Calculated properties

We ran MACE-MPA-0+D3(BJ) (machine-learned potential) on NaNCO (Cm) and found that its volume is 14 Å³ per atom.

When a neutral $\mathrm{Vac_{Sc}}$ center (site 3 of 3) in MgSc$_7$ (P$\bar{6}$m2) (supercell of 24 atoms, under scandium-rich conditions) is calculated with SevenNet-l3i5 (machine-learned potential), the formation energy is 1.8 eV.

When a (010)-oriented Ge$_2$Si$_4$W$_3$ surface (Fmm2) (t$_{film}$ = 13.8 Å) is calculated with DFT-PBEsol, the work function is 4.4 eV.

When W substituting for Nb in Au3NbSe3S (R3m) (1 in 4) is calculated with DFT (LDA) (remark: doubtful), the net spin moment of the cell is 0.003 μB and the largest spin moment on one atom is 0.000 μB.